Calculated properties

## Sn2SiGeO8 [Cmmm]
DFT-PBEsol results
bulk modulus: 226 GPa